Calculated properties

r2SCAN meta-GGA gives ZnK2Si in Cmcm a distance to the next valence band of 0.79 eV.

r2SCAN meta-GGA gives PtZn3Rb2F12 in R-3m a distance to the next valence band of 0.94 eV.

r²SCAN+U predicts that Mo2GaInO8 in P-3m1 has a distance to the next valence band of 1.00 eV.

r2SCAN meta-GGA gives LaCaON in Pbcm a distance to the next valence band of 0.00 eV.

r²SCAN+rVV10 gives C3H10Cl5Hg2N in P-1 a distance to the next valence band of 0.01 eV.

r2SCAN meta-GGA gives CuRbF4 in P21/c a distance to the next valence band of 0.36 eV.

r²SCAN+rVV10 predicts that TiAu2Cs2Te4 in C222 has a distance to the next valence band of 0.30 eV.

r²SCAN+rVV10 gives C15H19NO2 in P-1 a distance to the next valence band of 0.00 eV.

r2SCAN meta-GGA predicts that RbC2N3 in P21/c has a distance to the next valence band of 0.00 eV.

r2SCAN meta-GGA gives W2LaRbO8 in C2/m a distance to the next valence band of 0.04 eV.

r²SCAN+rVV10 gives MgCuK2Cl5 in Cmc21 a distance to the next valence band of 0.00 eV.

r2SCAN meta-GGA predicts that moskvinite-(Y) (YNa2KSi6O15) has a distance to the next valence band of 0.00 eV.

r²SCAN+rVV10 gives TlCsGeS3 in P-1 a distance to the next valence band of 0.28 eV.

r2SCAN meta-GGA predicts that Li2GaAlSi2O8·2H2O in P21 has a distance to the next valence band of 0.00 eV.

r2SCAN meta-GGA gives Ba2H3F in Pmc21 a distance to the next valence band of 0.00 eV.

r²SCAN+rVV10 predicts that Sr3PoSe2 in P-3m1 has a distance to the next valence band of 0.00 eV.